perovskite sodium uranate(V)
functional: r²SCAN+U and HSE06
highest polar longitudinal frequency: 738 cm-1

InCrWO₆ in No. 163
functional: r²SCAN+U and HSE06
highest polar longitudinal frequency: 769 cm-1

ZnWN₂ in No. 194
functional: r2SCAN meta-GGA
highest polar longitudinal frequency: 720 cm-1

Cd3Te2S in P3m1
functional: r²SCAN and r²SCAN+rVV10
highest polar longitudinal frequency: 284 cm-1

pyrochlore Lu2Ge2O7 in Fd-3m
functional: r2SCAN meta-GGA
highest polar longitudinal frequency: 718 cm-1

BaSe₂O₅ (barium pyroselenite) in No. 14
functional: r2SCAN meta-GGA
highest polar longitudinal frequency: 875 cm-1

ZnBe₃Se₄ in No. 215
functional: r2SCAN meta-GGA
highest polar longitudinal frequency: 564 cm-1

Al₁₀Si₂O₁₉ in No. 6
functional: r2SCAN meta-GGA
highest polar longitudinal frequency: 1110 cm-1

ordered Cd₀.₅Zn₀.₅S in No. 156
functional: r2SCAN meta-GGA
highest polar longitudinal frequency: 340 cm-1

bütschliite K₂Ca(CO₃)₂
functional: r2SCAN meta-GGA
highest polar longitudinal frequency: 1558 cm-1

Ag₂HgSiSeS₃ in No. 8
functional: r2SCAN meta-GGA
highest polar longitudinal frequency: 523 cm-1

GaAl2As3 in Cc
functional: r2SCAN meta-GGA
highest polar longitudinal frequency: 386 cm-1

BiAs₃Se₆ in No. 11
functional: r²SCAN and r²SCAN+rVV10
highest polar longitudinal frequency: 259 cm-1

CsSbS₂ in No. 14
functional: r²SCAN and r²SCAN+rVV10
highest polar longitudinal frequency: 374 cm-1

Ba₂CuZn₂P₃ in No. 194
functional: r2SCAN meta-GGA
highest polar longitudinal frequency: 292 cm-1

La₅O₂NS₄ in No. 12
functional: r2SCAN meta-GGA
highest polar longitudinal frequency: 532 cm-1

CoMnS₂ in No. 115
functional: r²SCAN+U+rVV10 and HSE06
highest polar longitudinal frequency: 354 cm-1

RbPrSe₂ in No. 166
functional: r²SCAN and r²SCAN+rVV10
highest polar longitudinal frequency: 198 cm-1

SrMg2N2 in P-3m1
functional: r2SCAN meta-GGA
highest polar longitudinal frequency: 604 cm-1

SrAg₂P₄O₁₂ in No. 125
functional: r2SCAN meta-GGA
highest polar longitudinal frequency: 1331 cm-1

RbSnIO₆ in No. 182
functional: r2SCAN meta-GGA
highest polar longitudinal frequency: 709 cm-1

Ca₄YO(BO₃)₃ (calcium yttrium oxoborate) in No. 8
functional: r2SCAN meta-GGA
highest polar longitudinal frequency: 1364 cm-1

K₃PdH₅ in No. 127
functional: r2SCAN meta-GGA
highest polar longitudinal frequency: 1630 cm-1

YAgSe₂ in No. 19
functional: r2SCAN meta-GGA
highest polar longitudinal frequency: 229 cm-1